Computed values

Calculations on the elementary step Ir(PF3)* → PF3* + Ir* on an Si-terminated IrSi(011) slab (lattice setting b < a < c) carrying 16.5 preadsorbed Si per nm² (cell cross-section 1.57 nm^2) with optB88-vdW//rev-vdW-DF2 (remark: the same calculation in rev-vdW-DF2 missed its lab check on clean surfaces' barriers; the surface itself rearranges; only an estimate, as no saddle converged) yield an activation barrier for the back reaction starting from separately adsorbed products of 0.58 eV.
With PBE0-D3(BJ) on r2SCAN+rVV10 geometries, we obtain for the reaction Si-N + CH3OH → Si-OCH3 + H-N of one molecule with one Si-N bond in Si2N2O glass (one typical site, r(Si–N) = 1.75 Å, CN of attacked Si = 1 O + 3 N, CN of leaving N = 3 Si, θ(Si–N–Si) = 87°, 134° from the reacting bond) (remark: a learned potential made the glass; the attacked bond doesn't fully break) a calculated E_LUMO − E_HOMO at Γ for the TS cell of 5.95 eV and a calculated Γ–Γ gap of the periodic cell in the product configuration of 5.80 eV.